| crystal | space group | theory | net magnetization [μ_B/atom] |
|---|---|---|---|
| SbBO4 | I-4 | r2SCAN+rVV10 | 0.0 |